DFT-PBEsol gives cubic In (space group #229) a density of states within about 0.2 eV of the Fermi energy of 0.448 states/eV per atom, an average Fermi velocity of 15.27 10⁵ m/s, an elastic modulus C11 of 43.15 GPa, an elastic modulus C12 of 44.97 GPa and an elastic modulus C44 of 11.60 GPa.